Q: What does r2SCAN give for GdMg3 (Fm-3m)?
A: The Bader volume averaged over Gd sites is 28.6 Å^3 and the Bader volume averaged over Mg sites is 23.3 Å^3.

Q: What does r2SCAN give for Pd5GaAl2 (Pbam)?
A: The Bader volume averaged over Pd sites is 18.0 Å^3, the Bader volume averaged over Ga sites is 11.3 Å^3 and the Bader volume averaged over Al sites is 6.9 Å^3.